[HSE] V11Cu (space group Immm, no. 71): theoretical electronic band gap = 0.00 eV